Simulation summary

formula  symmetry  system  theory  phonon-limited resistivity at 77 K by Ziman's formula in r2SCAN, with any correction for spin-orbit coupling [μΩ cm]
orthorhombic Ba2SrIr  #71  -  the Boltzmann equation for a metal (r²SCAN, scaled by Ziman's formula, with PBEsol's spin-orbit correction)  10.63
Sn2Te2Se  R-3m  -  the Boltzmann equation for a metal (r²SCAN, scaled by Ziman's formula, with PBEsol's spin-orbit correction)  25.94
tetragonal ordered Hf0.2Zr0.8N  #87  -  the Boltzmann equation for a metal (r²SCAN, scaled by Ziman's formula, with PBEsol's spin-orbit correction)  1.79
trigonal LiSn2Te3  #164  spin-orbit: if heavy  the Boltzmann equation for a metal (r²SCAN, scaled by Ziman's formula, with PBEsol's spin-orbit correction)  22.25
HfSiAs  P4/nmm  -  the Boltzmann equation for a metal (r²SCAN, scaled by Ziman's formula, with PBEsol's spin-orbit correction)  2.63
tetragonal Ti2WGe2  #127  spin-orbit: if heavy  the Boltzmann equation for a metal (r²SCAN, scaled by Ziman's formula, with PBEsol's spin-orbit correction)  9.22
PbLa4Te3  I4/mmm  -  the Boltzmann equation for a metal (r²SCAN, scaled by Ziman's formula, with PBEsol's spin-orbit correction)  6.84
orthorhombic LuNiSi2  #63  -  the Boltzmann equation for a metal (r²SCAN, scaled by Ziman's formula, with PBEsol's spin-orbit correction)  2.49
orthorhombic ZrSn2  #70  -  the Boltzmann equation for a metal (r²SCAN, scaled by Ziman's formula, with PBEsol's spin-orbit correction)  2.81
Hf2AlN MAX phase  -  spin-orbit: if heavy  the Boltzmann equation for a metal (r²SCAN, scaled by Ziman's formula, with PBEsol's spin-orbit correction)  2.46
tetragonal Nb2Sn  #139  -  the Boltzmann equation for a metal (r²SCAN, scaled by Ziman's formula, with PBEsol's spin-orbit correction)  3.14
hexagonal Ni4InSb  #187  spin-orbit: if heavy  the Boltzmann equation for a metal (r²SCAN, scaled by Ziman's formula, with PBEsol's spin-orbit correction)  4.81
orthorhombic TaMoTe4  #31  -  the Boltzmann equation for a metal (r²SCAN, scaled by Ziman's formula, with PBEsol's spin-orbit correction)  18.60
tetragonal Y5Ni2Bi  #140  -  the Boltzmann equation for a metal (r²SCAN, scaled by Ziman's formula, with PBEsol's spin-orbit correction)  58.86
Ti2Ta2C3  R-3m  spin-orbit: if heavy  the Boltzmann equation for a metal (r²SCAN, scaled by Ziman's formula, with PBEsol's spin-orbit correction)  1.46
cubic ordered Hf0.5Zr0.5Mo2  #216  -  the Boltzmann equation for a metal (r²SCAN, scaled by Ziman's formula, with PBEsol's spin-orbit correction)  1.68